{"formula": "Mg2GeO4", "sg": "Fd-3m", "experiment": "Mg2GeO4 (spinel, Fd-3m): optical gap 5.1 eV (film, spectroscopic ellipsometry)", "xc": "DD-r2SCANH with spin-orbit coupling", "computed E_gap [eV]": 7.0}
{"formula": "CuGa3As2Te2", "sg": "P-4m2", "xc": "HSE06+D3", "computed E_gap [eV]": 1.1}
{"formula": "BaSr4Ca11O16", "sg": "I4/mmm", "xc": "r2SCAN0", "computed E_gap [eV]": 6.0}
{"formula": "Hf4Ni3Rh", "sg": "Pmm2", "xc": "r²SCAN", "computed E_gap [eV]": 0.0}